Task: estimate the r2SCAN result for diffusion of the interstitial N along the coincidence interface of NiAl(110) with Ta-terminated WC-type TaN(0001) (coincidence-site match of 13:20 surface cells, θ = 16.1°, TaN strain 1.5%, -0.6%) (remark: this method missed its lab check; an idealized interface).
Answer: point-defect segregation energy from bulk NiAl (negative if exothermic) -2.81 eV

Task: estimate the PBEsol result for Σ5 (210)[001] symmetric tilt grain-boundary diffusion of interstitial N in CsCl-type NiAl (remark: not checked against measurements).
Answer: point-defect segregation energy from bulk NiAl (negative if exothermic) -1.58 eV